With LAK ΔSCF on r²SCAN geometries, we obtain for a Ga atom (neighbours O at 1.81, 1.93, 1.97, 1.98 and 2.00 Å; nearest metal Zn at 3.09 Å; 3.71 Å from the defect) at interstitial H (charge +1; as a hydroxyl; nearest metals Zn at 2.4 Å, Zn at 2.5 Å, In at 2.7 Å, Ga at 2.7 Å and Zn at 2.8 Å) in amorphous InGaZnO4 (cooled at 3 K/ps) (remark: not checked against measurements; a learned potential made the glass; includes a lasting rearrangement of the glass; without the cell's charged background, about 0.2 eV higher per unit of positive charge) a core-level Ga 2p binding-energy shift (relative to its element's mean in the defect-free film) of -0.55 eV.
Calculations on C substituting for O complexed with Cl substituting for O in beta-Ga2O3 [C2/m] (charge +1, on the O site with 3 Ga at 1.84 to 1.94 Å, atom: Ga with 4 O at 1.93 to 2.32 Å, 1 C at 1.95 Å and 1 Cl at 2.42 Å, 1.9 Å from the defect) with r²SCAN ΔSCF (remark: such values missed their lab check, which had only other elements) yield a core-level Ga 2p binding-energy shift (relative to the same site in the perfect crystal) of 0.16 eV, a core-level Ga 2p binding-energy shift (relative to the mean over Ga's sites in the perfect crystal) of 0.11 eV, an initial-state part of the Ga 2p shift (relative to the same site in the perfect crystal) of 0.50 eV and a final-state (screening) part of the Ga 2p shift (relative to the same site in the perfect crystal) of -0.34 eV.